HSE06 gives Rh2CoPtAl4 in R-3m, no. 166 (biaxially strained by -2% in the (0001) plane) (remark: doubtful) a volume of 12.9 Å³/atom. LDA+SOC gives CoIn in Pm-3m a density of states within about 0.2 eV of the Fermi level of 0.795 states/eV per atom, a mean Fermi velocity of 2.683 10⁵ m/s and a largest spin moment on one atom of 0.226 μB. HSE06+D3 gives C2N2Te in Cmce, no. 64 (at 4.5 GPa) a calculated band gap of 3.74 eV. HSE06+D3 predicts that Ge2H6O2Te in Cmcm, no. 63 has an electron effective mass of 0.51 m_e.